Relaxed structures from a DFT study of the reaction O-H* + Mg(EtCp)2 → O-Mg(EtCp)* + EtCpH (first ligand exchange) on α-cristobalite SiO2(101) with 4.9 single silanols per nm²

They can include metastable forms, forms that only their symmetry keeps from distorting, and reference structures, such as a clean host or a free molecule. Many lattices were held, and may come from another functional. Learned potentials proposed many of the starting structures, and made any amorphous part.

A slab (7 C, 24 H, 1 Mg, 64 O and 32 Si atoms), relaxed in r2SCAN+rVV10 with the first 40 atoms held:
128
Lattice="12.8567 0 0 -2.0524 12.6918 0 0 0 27.5" pbc="T T F"
H 7.08 2.814 6
H 3.353 5.987 6
H -0.375 9.16 6
H 8.755 12.333 6
H 1.73 0.184 6.474
H 10.859 3.357 6.474
H 7.132 6.53 6.474
H 3.405 9.703 6.474
O 5.86 1.102 7.332
O 2.133 4.275 7.332
O 11.262 7.448 7.332
O 7.535 10.621 7.332
Si 6.589 2.542 7.355
Si 2.862 5.715 7.355
Si -0.866 8.888 7.355
Si 8.264 12.061 7.355
Si 2.254 0.295 7.843
O 9.267 0.518 7.773
Si 11.383 3.467 7.843
O 5.539 3.691 7.773
Si 7.656 6.64 7.843
O 1.812 6.864 7.773
Si 3.929 9.813 7.843
O 10.941 10.037 7.773
O 0 2.816 7.898
O 9.129 5.989 7.898
O 5.402 9.162 7.898
O 1.675 12.335 7.898
Si 5.232 0.017 8.345
O 2.383 1.84 8.29
Si 1.505 3.19 8.345
O 11.512 5.013 8.29
Si 10.634 6.363 8.345
O 7.785 8.186 8.29
Si 6.907 9.536 8.345
O 4.058 11.358 8.29
O 7.806 2.577 8.414
O 4.078 5.75 8.414
O 0.351 8.923 8.414
O 9.481 12.096 8.414
Si 1.646 8.065 8.849
Si 9.104 1.718 8.863
O 10.408 2.674 8.863
Si 5.378 4.894 8.853
O 6.68 5.851 8.867
O 2.956 9.012 8.868
Si 10.784 11.24 8.854
O -0.774 12.199 8.863
O 5.243 0.67 9.816
O 1.522 3.835 9.822
O 10.654 7.008 9.82
O 6.955 10.116 9.847
O 1.401 7.488 10.338
O 8.909 1.17 10.37
O 5.176 4.355 10.365
O 10.625 10.673 10.358
O 0.002 2.209 11.227
O 9.137 5.382 11.227
Si 9.946 6.789 11.246
O 1.721 11.708 11.234
Si 4.572 0.432 11.26
Si 0.819 3.607 11.251
O 5.35 8.627 11.338
Si 6.243 9.994 11.284
O 8.944 8.021 11.543
O 5.308 11.282 11.483
O 3.552 1.651 11.572
O -0.184 4.834 11.562
Si 9.332 1.39 11.924
Si 5.61 4.569 11.909
Si 1.853 7.707 11.873
Si 11.053 10.924 11.904
O 3.319 7.059 12.092
O 10.811 0.796 12.191
O 7.083 3.99 12.189
O 2.014 9.269 12.241
O -0.335 10.335 12.226
O 9.45 2.968 12.28
O 5.702 6.145 12.31
O -1.711 12.497 12.255
O 5.719 0.455 12.388
Si 12.361 1.177 12.385
O 1.967 3.609 12.393
Si 8.638 4.355 12.387
O 11.09 6.791 12.389
Si 4.838 7.501 12.36
Si 1.232 10.679 12.397
O 7.363 9.916 12.459
Si 3.298 2.752 12.733
Si -0.447 5.923 12.734
Si 8.743 9.097 12.746
O 4.546 3.783 12.84
O 0.811 6.939 12.843
O 9.962 10.156 12.813
Si 4.984 12.255 12.766
O 8.279 0.622 12.874
O -0.236 1.881 13.837
O 8.875 5.082 13.833
O 1.566 11.342 13.846
O 5.014 8.163 13.883
O 4.673 11.372 14.038
O 2.957 2.017 14.145
O -0.792 5.16 14.131
H 8.672 7.352 14.144
H 2.518 11.379 14.061
H 0.674 1.827 14.164
H -0.468 4.257 14.242
H 9.781 5.041 14.177
O 8.609 8.316 14.157
H 3.358 1.155 14.312
H 5.149 7.521 14.6
H 7.683 11.762 14.725
Mg 5.235 9.889 15.046
H 8.885 10.824 15.627
C 8.26 11.721 15.656
H 8.923 12.591 15.665
H 7.73 8.811 16.403
C 6.749 9.178 16.669
H 5.539 7.301 16.781
C 5.582 8.385 16.835
C 6.409 10.535 16.928
C 7.336 11.715 16.875
H 6.738 12.633 16.887
C 4.51 9.247 17.181
C 5.026 10.566 17.248
H 3.492 8.947 17.396
H 4.459 11.46 17.48
H 7.949 11.739 17.786

A slab (7 C, 24 H, 1 Mg, 64 O and 32 Si atoms), relaxed in r2SCAN+rVV10 with the first 40 atoms held:
128
Lattice="12.8567 0 0 -2.0524 12.6918 0 0 0 27.5" pbc="T T F"
H 7.08 2.814 6
H 3.353 5.987 6
H -0.375 9.16 6
H 8.755 12.333 6
H 1.73 0.184 6.474
H 10.859 3.357 6.474
H 7.132 6.53 6.474
H 3.405 9.703 6.474
O 5.86 1.102 7.332
O 2.133 4.275 7.332
O 11.262 7.448 7.332
O 7.535 10.621 7.332
Si 6.589 2.542 7.355
Si 2.862 5.715 7.355
Si -0.866 8.888 7.355
Si 8.264 12.061 7.355
Si 2.254 0.295 7.843
O 9.267 0.518 7.773
Si 11.383 3.467 7.843
O 5.539 3.691 7.773
Si 7.656 6.64 7.843
O 1.812 6.864 7.773
Si 3.929 9.813 7.843
O 10.941 10.037 7.773
O 0 2.816 7.898
O 9.129 5.989 7.898
O 5.402 9.162 7.898
O 1.675 12.335 7.898
Si 5.232 0.017 8.345
O 2.383 1.84 8.29
Si 1.505 3.19 8.345
O 11.512 5.013 8.29
Si 10.634 6.363 8.345
O 7.785 8.186 8.29
Si 6.907 9.536 8.345
O 4.058 11.358 8.29
O 7.806 2.577 8.414
O 4.078 5.75 8.414
O 0.351 8.923 8.414
O 9.481 12.096 8.414
Si 1.639 8.064 8.84
Si 9.106 1.72 8.854
O 10.409 2.674 8.867
Si 5.378 4.897 8.865
O 6.685 5.846 8.864
O 2.955 9.006 8.871
Si 10.785 11.237 8.856
O -0.776 12.2 8.862
O 5.262 0.635 9.834
O 1.542 3.829 9.825
O 10.654 7.002 9.824
O 6.962 10.149 9.836
O 1.312 7.465 10.301
O 8.915 1.152 10.36
O 5.19 4.403 10.398
O 10.633 10.655 10.355
O 0.116 2.111 11.201
O 9.23 5.304 11.233
O 5.493 8.463 11.214
O 1.752 11.626 11.225
Si 4.592 0.344 11.273
Si 0.877 3.54 11.261
Si 10 6.732 11.267
Si 6.301 9.869 11.275
O 3.6 1.568 11.626
O -0.172 4.716 11.61
O 8.97 7.922 11.623
O 5.262 11.075 11.585
O 3.355 6.936 11.816
Si 1.883 7.602 11.798
Si 9.411 1.348 11.891
Si -1.736 10.842 11.894
Si 5.63 4.577 11.954
O 10.889 0.756 12.119
O 7.117 4 12.18
O 2.101 9.151 12.218
O -0.27 10.225 12.16
O 9.459 2.902 12.315
Si 4.8 7.472 12.292
O -1.641 12.41 12.282
O 5.779 0.354 12.388
Si 12.446 1.1 12.362
O 2.029 3.55 12.397
Si 8.678 4.314 12.401
O 11.17 6.742 12.383
O 7.434 9.878 12.428
Si 1.295 10.59 12.419
O 5.682 6.127 12.458
Si -0.391 5.849 12.749
Si 5.063 12.22 12.705
O 8.391 0.501 12.837
Si 3.352 2.692 12.766
O 0.901 6.824 12.819
Si 8.792 9.047 12.783
O 10.033 10.08 12.816
O 4.606 3.71 12.858
O 4.647 8.385 13.651
O -0.196 1.82 13.811
O 8.918 5.029 13.846
O 1.821 11.087 13.821
O 4.801 11.421 14.141
H 0.697 1.752 14.179
O 3.007 1.968 14.183
H 9.829 5.028 14.177
O -0.748 5.138 14.169
O 8.63 8.357 14.236
H -0.42 4.241 14.309
H 8.579 7.395 14.273
Mg 3.282 9.906 14.339
H 3.427 1.118 14.366
H 4.627 7.891 14.555
H 5.59 11.202 14.655
H 2.335 6.486 15.54
C 2.906 7.338 15.887
H 1.36 8.926 16.05
C 2.401 8.626 16.103
H 6.711 9.001 16.115
H 4.95 6.485 16.18
C 4.291 7.348 16.186
C 4.655 8.653 16.609
C 3.491 9.452 16.558
H 5.746 11.254 16.838
C 6.041 9.091 16.984
H 3.393 10.46 16.95
C 6.125 10.506 17.544
H 6.45 8.392 17.724
H 7.156 10.773 17.784
H 5.527 10.605 18.453

A slab (7 C, 24 H, 1 Mg, 64 O and 32 Si atoms), relaxed in r2SCAN+rVV10 with the first 40 atoms held:
128
Lattice="12.8567 0 0 -2.0524 12.6918 0 0 0 27.5" pbc="T T F"
H 7.08 2.814 6
H 3.353 5.987 6
H -0.375 9.16 6
H 8.755 12.333 6
H 1.73 0.184 6.474
H 10.859 3.357 6.474
H 7.132 6.53 6.474
H 3.405 9.703 6.474
O 5.86 1.102 7.332
O 2.133 4.275 7.332
O 11.262 7.448 7.332
O 7.535 10.621 7.332
Si 6.589 2.542 7.355
Si 2.862 5.715 7.355
Si -0.866 8.888 7.355
Si 8.264 12.061 7.355
Si 2.254 0.294 7.843
O 9.266 0.518 7.774
Si 11.383 3.467 7.843
O 5.539 3.691 7.774
Si 7.656 6.64 7.843
O 1.812 6.864 7.774
Si 3.929 9.813 7.843
O 10.942 10.037 7.774
O 0 2.816 7.898
O 9.129 5.989 7.898
O 5.402 9.162 7.898
O 1.675 12.335 7.898
Si 5.232 0.017 8.345
O 2.383 1.84 8.29
Si 1.505 3.19 8.345
O 11.512 5.013 8.29
Si 10.634 6.363 8.345
O 7.785 8.186 8.29
Si 6.907 9.536 8.345
O 4.058 11.358 8.29
O 7.806 2.577 8.414
O 4.078 5.75 8.414
O 0.351 8.923 8.414
O 9.48 12.096 8.414
Si 9.106 1.72 8.851
O 10.408 2.675 8.867
Si 5.377 4.889 8.855
O 6.679 5.848 8.867
Si 1.652 8.069 8.859
O 2.959 9.018 8.864
Si 10.78 11.238 8.854
O -0.776 12.195 8.865
O 5.285 0.678 9.808
O 1.523 3.823 9.831
O 10.65 7.001 9.827
O 6.906 10.171 9.833
O 5.179 4.296 10.346
O 10.569 10.665 10.349
O 8.915 1.147 10.354
O 1.461 7.533 10.373
O 1.728 11.673 11.121
Si 4.545 0.401 11.208
O 0.026 2.194 11.25
O 9.162 5.356 11.238
Si 0.851 3.591 11.276
Si 9.966 6.764 11.263
O 5.469 8.506 11.274
Si 6.248 9.924 11.281
O 3.526 1.614 11.505
O -0.135 4.827 11.608
O 8.955 7.982 11.594
O 5.224 11.131 11.635
Si 9.389 1.375 11.885
Si 5.626 4.492 11.891
Si 1.911 7.767 11.917
Si 11.065 10.879 11.879
O 7.111 3.911 12.15
O -0.321 10.275 12.101
O 10.846 0.753 12.164
O 3.372 7.133 12.183
O -1.685 12.45 12.248
O 5.705 0.442 12.35
O 9.495 2.939 12.261
O 5.721 6.06 12.261
O 2.036 9.326 12.318
Si 12.398 1.135 12.386
O 2.002 3.567 12.415
Si 8.652 4.313 12.378
O 11.117 6.776 12.4
Si 4.932 7.459 12.403
O 7.414 9.97 12.405
Si 1.214 10.739 12.374
Si 3.319 2.669 12.722
Si 8.74 9.103 12.746
Si 4.986 12.318 12.698
O 8.321 0.588 12.83
O 4.585 3.676 12.827
Si -0.396 5.945 12.754
O 0.846 6.975 12.85
O 10.01 10.098 12.833
O 1.519 11.535 13.715
O 8.885 4.998 13.84
O -0.22 1.802 13.854
O 5.191 8.104 13.873
H 3.202 0.865 14.026
O 3.026 1.825 14.082
H 0.685 1.736 14.193
H 9.793 4.954 14.175
O -0.739 5.224 14.175
H 6.111 8.117 14.173
O 8.394 8.383 14.167
O 4.626 11.656 14.187
H 8.764 7.506 14.326
H -0.326 4.372 14.356
H 5.344 11.211 14.657
Mg 2.812 10.996 14.995
H 0.312 8.543 15.055
H -0.605 10.897 15.258
H 2.958 8.032 15.534
H 11.049 9.666 15.67
C 0.243 9.052 16.025
C -0.855 10.108 15.974
C 2.838 8.96 16.078
C 1.6 9.581 16.395
H 4.947 9.503 16.577
C 3.892 9.747 16.616
H -0.042 8.27 16.742
H -1.003 10.574 16.952
C 1.899 10.771 17.11
C 3.313 10.874 17.25
H 1.176 11.476 17.499
H 3.842 11.656 17.78

A slab (7 C, 24 H, 1 Mg, 64 O and 32 Si atoms), relaxed in r2SCAN+rVV10 with the first 40 atoms held:
128
Lattice="12.8567 0 0 -2.0524 12.6918 0 0 0 27.5" pbc="T T F"
H 7.08 2.814 6
H 3.353 5.987 6
H -0.375 9.16 6
H 8.755 12.333 6
H 1.73 0.184 6.474
H 10.859 3.357 6.474
H 7.132 6.53 6.474
H 3.405 9.703 6.474
O 5.86 1.102 7.332
O 2.133 4.275 7.332
O 11.262 7.448 7.332
O 7.535 10.621 7.332
Si 6.589 2.542 7.355
Si 2.862 5.715 7.355
Si -0.866 8.888 7.355
Si 8.264 12.061 7.355
Si 2.254 0.294 7.843
O 9.266 0.518 7.774
Si 11.383 3.467 7.843
O 5.539 3.691 7.774
Si 7.656 6.64 7.843
O 1.812 6.864 7.774
Si 3.929 9.813 7.843
O 10.942 10.037 7.774
O 0 2.816 7.898
O 9.129 5.989 7.898
O 5.402 9.162 7.898
O 1.675 12.335 7.898
Si 5.232 0.017 8.345
O 2.383 1.84 8.29
Si 1.505 3.19 8.345
O 11.512 5.013 8.29
Si 10.634 6.363 8.345
O 7.785 8.186 8.29
Si 6.907 9.536 8.345
O 4.058 11.358 8.29
O 7.806 2.577 8.414
O 4.078 5.75 8.414
O 0.351 8.923 8.414
O 9.48 12.096 8.414
Si 5.373 4.89 8.85
Si 9.105 1.721 8.853
O 10.409 2.675 8.867
O 6.681 5.842 8.869
Si 1.652 8.065 8.851
O 2.955 9.021 8.866
Si 10.783 11.24 8.856
O -0.773 12.196 8.866
O 5.268 0.692 9.8
O 1.536 3.836 9.823
O 10.664 6.972 9.841
O 6.895 10.166 9.836
O 5.134 4.293 10.332
O 1.459 7.487 10.345
O 8.916 1.162 10.359
O 10.612 10.679 10.364
Si 4.6 0.401 11.228
O 0.065 2.172 11.213
O 1.789 11.661 11.171
Si 0.866 3.583 11.263
O 9.193 5.352 11.303
Si 10.026 6.747 11.303
O 5.551 8.466 11.316
Si 6.277 9.914 11.309
O 3.538 1.572 11.564
O -0.14 4.791 11.616
O 9.035 7.978 11.629
O 5.231 11.084 11.692
Si 9.377 1.356 11.897
Si 5.638 4.464 11.859
Si 1.964 7.694 11.872
Si -1.759 10.898 11.897
O 7.111 3.819 12.027
O 10.857 0.759 12.146
O 3.427 7.056 12.085
O -0.279 10.308 12.149
O 2.093 9.262 12.239
O 5.763 0.445 12.338
O 9.483 2.917 12.326
O 5.783 6.015 12.264
Si 1.283 10.649 12.34
O -1.663 12.467 12.277
Si 12.403 1.148 12.362
O 2.025 3.56 12.395
Si 8.62 4.284 12.369
O 11.181 6.735 12.432
Si 4.969 7.408 12.405
O 7.48 9.972 12.393
Si 3.336 2.677 12.73
O 8.339 0.555 12.839
O 4.618 3.662 12.833
Si -0.326 5.904 12.789
O 0.909 6.945 12.835
Si 8.793 9.108 12.767
Si 4.993 12.244 12.806
O 10.062 10.111 12.857
O -0.245 1.866 13.817
O 8.749 5.024 13.818
O 1.576 11.373 13.781
O 5.107 8.001 13.905
H 0.673 1.922 14.124
O 3.028 1.913 14.141
H 2.509 11.316 14.055
H 3.242 0.968 14.159
H -0.644 4.249 14.241
O -0.447 5.193 14.236
H 5.995 8.222 14.21
O 8.461 8.401 14.195
H 8.838 7.525 14.342
O 4.667 11.697 14.268
H 7.258 2.813 14.555
H 8.473 4.542 14.605
H 9.865 2.276 14.857
H 7.719 12.468 15.022
H 11.368 0.371 15.465
C 7.226 2.39 15.553
Mg 6.93 0.137 15.711
C 10.318 0.371 15.764
C 9.765 1.796 15.836
H 5.037 2.467 15.994
C 8.327 1.843 16.27
C 6.032 2.164 16.291
H 10.38 2.385 16.528
H 8.189 12.559 16.732
C 7.798 1.264 17.461
C 6.383 1.466 17.474
H 8.377 0.803 18.25
H 5.71 1.186 18.274
